LC-ωPBE run on NaLi2MoF6 [R-3], [0001] axis strained by +3%, remaining dimensions unchanged finished: calculated band-gap energy = 10.5 eV
PBEsol+D3 run on HgTe [F-43m] finished: calculated band-gap energy = 0.0 eV; vs lab value: band gap 0.0 eV (zincblende, 298 K, zero-gap, direct)
B1WC run on AgGaTeS [I212121] finished: calculated band-gap energy = 1.5 eV
sX-LDA run on bismuthinite (Bi2S3) [Pnma] finished: calculated band-gap energy = 1.7 eV; vs lab value: band gap 1.3 eV (298 K)
HISS run on LuGaAl2Se6 [R3m] finished: calculated band-gap energy = 1.8 eV
r²SCAN0 run on MgCd3ZnTe5 [R3m] finished: calculated band-gap energy = 2.7 eV
rVV10 run on Sn2PtS3Te3 [P3m1] finished: calculated band-gap energy = 0.0 eV
DFT (LDA) run on CuSiSO2 [Pmc21] finished: calculated band-gap energy = 0.0 eV
evGW@r²SCAN run on MgCdZnS3 [P1] finished: calculated band-gap energy = 4.0 eV
DFT (LDA) run on Zr4In [I4/m] finished: calculated band-gap energy = 0.0 eV
rSCAN run on ZrAuAg2 [I4/mmm] finished: calculated band-gap energy = 0.0 eV
DFT-HSE06 run on Y2TeS [P63/mmc] finished: calculated band-gap energy = 0.0 eV
HSE12s run on Al5N2P2Sb [R3m], uniaxial strain ∥ [11-20]: +0.75% finished: calculated band-gap energy = 0.0 eV
HISS run on CuAgHgI4 [I-4] finished: calculated band-gap energy = 2.6 eV
HISS run on ZrNi6Al [P4/mmm], at 16 gigapascals finished: calculated band-gap energy = 0.0 eV
DFT-r2SCAN run on Ca3AsBr3 [Pm-3m] finished: calculated band-gap energy = 2.0 eV